compound & symmetry & theory & computed energy gap [eV] & observed \\
\hline
ZrGe$_2$ & P2$_1$/m & HSE & 0.00 & ZrGe2 (oC12 (ZrSi2), Cmcm): band gap 0 eV (a metal, no gap) \\